1. Ca$_{2}$AgMg [P2$_{1}$/m]: r2SCAN average distance d$_{avg}$ from Ca to the 7 nearest atoms 3.384 Å